When the (001) surface of KNaZnO2 (space group C2/c) (8.9 Å film) is calculated with LDA, the valence band maximum below the vacuum level is 4.01 eV.